Compound & Case & Functional & Remark & Segregation energy, E(La at site) − E(La at slab centre) [eV per La] \\
\hline
a free-standing (101) film of 6 cation layers cut from tetragonal (P42/nmc) ZrO2 & indexed on a 3.6 × 3.6 × 5.2 Å cell, with 2 H2O taken up on each face, doped with 1 La for Zr and 1 interstitial H per 45 Å² cell, dopants in the second cation layer & r²SCAN on r²SCAN+rVV10 geometries & the same calculation in r2SCAN+rVV10 missed its lab check & -0.417 \\
isolated slab with 6 metal-atom layers built from bulk P21/c Hf$_{0.5}$Zr$_{0.5}$O$_2$ in the (111) orientation & Hf and Zr on alternating cation planes, unpassivated surfaces, 2 La_Hf and 1 V_O per 49 Å² supercell, dopants in the next-to-outermost cation layer & PBEsol on r²SCAN+rVV10 geometries & the same calculation in r2SCAN+rVV10 missed its lab check & -0.715 \\